Calculated properties

hexagonal La2O3 [P-3m1], oxygen vacancy (V(O)), charge +1, spin 1/2, on the O site with 6 La at a mean 2.73 Å, about D3d symmetry; HSE; total spin population on the La atoms 0.74 electrons; total spin population on the O atoms 0.26 electrons